| Compound | Case | Functional | Remark | Result |
|---|---|---|---|---|
| tetragonal (P42/nmc) phase of Hf$_{0.5}$Zr$_{0.5}$O$_{2}$ doped with Zn on 3.12% of cation sites, with 1.56% of the O sites vacant for charge compensation | ε$_{xx}$ = ε$_{yy}$ = +2% referred to the polar phase's (111) plane, this phase's own lowest-energy orientation, one SQS realization, Zr$_{16}$Hf$_{15}$ZnO$_{63}$ | GGA-PBEsol | the same calculation in r2SCAN+rVV10 missed its lab check; the tetragonal cell is distorted, and is tetragonal only on average | mean static permittivity (at fixed strain) 34.1; static permittivity normal to the film (at fixed strain, with its fourfold axis at about 55° to the film's normal) 28.3; lowest principal static permittivity (at fixed strain) 21.0; middle principal static permittivity (at fixed strain) 34.2; highest principal static permittivity (at fixed strain) 47.1 |
| baddeleyite-type HfO$_{2}$ | tin substituting for hafnium complexed with titanium substituting for hafnium (SnHf–TiHf), charge +1, spin 1/2, about C1 symmetry, nucleus: O with 1 Sn at 2.03 Å and 2 Hf at 2.07 to 2.18 Å, 2.8 Å from the atom with the most spin | r2SCAN on HSE06 geometries | - | quadrupole coupling eQVzz/h of ¹⁷O -3.78 MHz; net spin on the atom (in its Voronoi cell) 0.039 electrons |
| LaF$_{3}$ (0001) | ligand transfer F* + AlH(CH3)2 → H* + AlF(CH3)2, which hands H to a top La atom (originally bonded to 9 F), surface area of 1.33 nm² per cell | RPBE//r2SCAN+rVV10 | r2SCAN+rVV10 missed its lab check on barriers; a higher saddle may lie on the way; a lower path may exist; other bonds change too; the barrier may be largely the molecule's release from another site; the saddle may be that of another motion | activation barrier (from the adsorbed state) 0.92 eV; transition-state energy (relative to the separated reactants) 0.20 eV; reverse barrier (from the adsorbed products) 0.50 eV; overall barrier (largest rise from any state to a later one, desorption included) 1.14 eV |
| dissociative electron ionisation of isolated Mn(CF3)(CO)5 (products: Mn(CO)5, CF3⁺, 2 e⁻) | - | PBE0-D3(BJ)//ωB97X-D3(BJ) | not checked against measurements | thermochemical threshold energy at 0 K 11.26 eV |
| clean (110) surface of molybdenum | band of the antisymmetric stretch of H bonded to Mo and Si (mixed with the symmetric stretch of H bonded to Mo and Si; 2 modes per cell) at the reacting site after the step SiH2Cl2 → SiH2Cl* + Cl*, in-plane cell area of 1.1 nm² | GGA-PBEsol | such values missed their lab check in r2SCAN+rVV10; the product may have lower forms | harmonic wavenumber (intensity-weighted mean) 861 cm-1 |
| the reaction AlCl3* → AlCl2* + Cl* on Al-terminated γ-TiAl(110) precovered with 4.4 N(CH3)2 per nm² | 1.37 nm² cell | harmonic transition-state theory on RPBE//rev-vdW-DF2 | the saddle has no imaginary mode on a rigid slab; the layer rearranges into a higher form than its reference, and a lower one may exist; any barrier to entering the layer is left out; may be too fast, as any rise to the separated fragments isn't counted | log10 of the reaction probability per collision from the gas (300 °C, if the layer doesn't block it) -15.6 |
| hydroxylated α-Al$_{2}$O$_{3}$ (0001) facet with bridge-bonded OH at a surface concentration of 15.3/nm² | C atom (in C6H14O3V; bonded to H, O and 2 C; one of 2 alike) of the adsorbed product of the step O-H* + VO(OiPr)3 → O-VO(OiPr)2* + iPrOH, adsorption density 0.73 nm⁻² | r2SCAN ΔSCF on r2SCAN+rVV10 geometries | not checked against measurements; the product may have lower forms | core-level C 1s binding-energy shift (relative to C bonded to H, O and 2 C in gaseous VO(OiPr)3) -0.74 eV; initial-state part of the C 1s shift (relative to C bonded to H, O and 2 C in gaseous VO(OiPr)3) -0.03 eV; final-state (screening) part of the C 1s shift (relative to C bonded to H, O and 2 C in gaseous VO(OiPr)3) -0.71 eV |
| bare In0.5Ga0.5As(110) | surface Ga atom (bonded to 3 As, and to N of the adsorbate; 0.6 Å below the adsorbate-free surface's top heavy atom) beside intact adsorbed N2H4, coverage 0.69 per nm² | r2SCAN+rVV10 | the alloy is an ordered stand-in | shortest bond length Ga-As 2.46 Å; longest bond length Ga-As 2.47 Å; bond length Ga-N (to the adsorbate) 2.10 Å |